Simulation summary

Within RPBE-D3//r²SCAN+rVV10, SiMe3(NHSiMe3) adsorbed on bare α-MoO3(010) (coverage 0.77 per nm², intact) (remark: not checked against measurements; the gap nearly closes, so it's sensitive to the cell and method) is found to have an adsorption energy (negative if bound) of -0.55 eV.
SiH2(NMe2)2 adsorbed on hydroxylated α-Al2O3(0001), with 15.3 bridging OH per nm² (coverage 0.73 per nm², intact) was studied in r²SCAN+rVV10 (remark: not checked against measurements), where its adsorption energy (negative if bound) equals -0.68 eV.
Within HSE06-D3//r²SCAN+rVV10, GeCl4 adsorbed on amorphous HfO2 with 6.7 OH per nm² (coverage 0.84 per nm², intact) (remark: not checked against measurements; one small patch, and a learned potential made the glass; at best metastable, as a reacted form is lower in r2SCAN+rVV10) is found to have an adsorption energy (negative if bound) of -1.44 eV.
N2* on F-precovered Ir(111), 13.6 F nm⁻² (1.03 nm² cell) was studied in rev-vdW-DF2 (remark: this method missed its lab check on clean surfaces), where its adsorption energy (negative if bound) equals -1.02 eV and its change in adsorption energy from the clean surface (positive if weaker) equals -0.39 eV.
Within rev-vdW-DF2, butanal adsorbed on Co(0001), with a full layer of H in fcc hollows (coverage 1.19 per nm², intact) (remark: not checked against measurements; at best metastable, as a reacted form is lower in r2SCAN+rVV10) is found to have an adsorption energy (negative if bound) of -0.42 eV.
Within r²SCAN+rVV10, clean TiN(100) with adsorbed InCl3 (coverage 0.86 per nm², intact) (remark: this method missed its lab check; partly dissociated, with a bond stretched by over 18%; counts from the monomer, though the vapour can be largely dimers) is found to have an adsorption energy (negative if bound) of -4.27 eV.
SiH4 adsorbed on α-cristobalite SiO2(101) with 2.4 OSiMe3 and 2.4 OH per nm² (coverage 0.61 per nm², intact) was studied in rev-vdW-DF2//r²SCAN+rVV10 (remark: not checked against measurements; one of several forms of this termination), where its adsorption energy (negative if bound) equals -0.25 eV.
Within RPBE-D3//r²SCAN+rVV10, H on the bare amorphous InGaZnO4 surface (coverage 0.86 per nm²) (remark: not checked against measurements; a self-trapped state could be lower; the gap nearly closes, so it's sensitive to the cell and method; one small patch, and a learned potential made the glass) is found to have an adsorption energy (negative if bound) of -2.88 eV and an adsorption energy (against half a free H2 molecule) of -0.59 eV.
acetic acid adsorbed on Si(100)-(2×1), with one H on each dimer atom (coverage 0.85 per nm², intact) was studied in RPA@PBEsol//r²SCAN+rVV10 (remark: not checked against measurements; at best metastable, as a reacted form is lower in r2SCAN+rVV10), where its adsorption energy (negative if bound) equals -0.28 eV.
Within HSE06-D3//r²SCAN+rVV10, PH3 on GaN(0001), top Ga atoms three-quarters OH-terminated and one-quarter H2O-terminated (coverage 0.95 per nm², intact) (remark: not checked against measurements; the slab has an unscreened polarization field; the surface is metastable, as it has a lower form) is found to have an adsorption energy (negative if bound) of -0.34 eV.
HfCp2Me2 adsorbed on amorphous Si3N4 with 4.3 NH2 and 4.3 NH per nm² (coverage 0.86 per nm², intact) was studied in HSE06-D3//r²SCAN+rVV10 (remark: not checked against measurements; one small patch, and a learned potential made the glass; the surface is metastable, as it has a lower form), where its adsorption energy (negative if bound) equals -0.98 eV.
Within rev-vdW-DF2, CH2CO adsorbed on W(110) (remark: this method missed its lab check) is found to have an adsorption energy (negative if bound) of -2.99 eV and a formation energy (against CH4(g), H2O(g) and H2(g)) of 0.87 eV.